Computed values

Compound	Space group	Case	Method	Remark	Result
hexagonal vanadium cobalt silicide (VCoSi)	P6_3mc	-	RPA@r2SCAN	-	formation enthalpy -0.4 eV/atom
Al2Y	I4/mmm	-	SCAN+rVV10	-	density of states N(E) averaged over approximately EF ± 0.2 eV 0.699 states/eV per atom
tetragonal Mg-Pd-Zn compound Mg2Pd3Zn	P4/mmm	-	MACE-MPA-0 (machine-learned potential)	doubtful: it relaxed to a cell whose proportions differ from the given one's by over 8%	lowest zone-center optical phonon frequency (negative if imaginary) 85.50 cm⁻¹
trigonal RbNaTeCl6	P312	-3.6% strain along [1-100], no Poisson relaxation	DD-RSH-CAM	-	theoretical minimum direct band gap 5.433 eV
hexagonal hafnium indium nitride (Hf2InN)	P6_3/mmc	(11-20)-plane biaxial strain: +3%	PET-MAD-S 1.6 (machine-learned potential)	-	lowest zone-center optical phonon frequency (negative if imaginary) 37.42 cm⁻¹
rhombohedral palladium germanide (Pd5Ge)	R32	using the Pd5Sn cell parameters	PBEsol	-	lowest zone-center optical phonon frequency (negative if imaginary) 17.34 cm⁻¹
rhombohedral hafnium tungsten carbide (HfW2C2)	R-3m	-	PBEsol	-	in-plane ρ0 × λ (⊥ c) 8.559 10⁻¹⁶ Ω m²; bulk resistivity × MFP, c direction 8.077 10⁻¹⁶ Ω m²; isotropic Poisson ratio (VRH) 0.272; polycrystalline longitudinal sound velocity 5.844 km s⁻¹; transverse sound velocity vt of the polycrystalline aggregate 3.271 km s⁻¹; Debye temperature (elastic) 471.5 K
hexagonal Ti-Ag compound TiAg2	P6/mmm	-	PBEsol	-	lowest zone-center optical phonon frequency (negative if imaginary) 18.15 cm⁻¹; ρab (phonon-limited, 300 K) 34.31 micro-ohm cm; c-axis electron-phonon resistivity at 300 K 21.23 micro-ohm cm; electron-phonon coupling strength λ 0.527; electron mean free path (EMFP) at 300 K 3.996 nm
trigonal Cd3HgSTe3	P3m1	-1.5% strain applied along the [11-20] axis	SOGGA11	-	theoretical minimum direct band gap 0.655 eV
orthorhombic Au3SF2	Immm	+2.4% strain along [100], no Poisson relaxation	HSE06+D3(BJ)	-	theoretical E_gap 0.0 eV
Cs2RbWO3F3	R3	-	PET-OMat-S (machine-learned potential)	-	Hill shear modulus 14.64 GPa; Hill-averaged Young's modulus 37.77 GPa; C11 48.76 GPa; C12 20.03 GPa; C13 22.06 GPa; C33 43.72 GPa
monoclinic SnGeSi	C2/m	(100)-plane biaxial strain: -0.8%	GFN1-xTB (tight binding)	without LO-TO splitting	ω_max(Γ) 459 cm⁻¹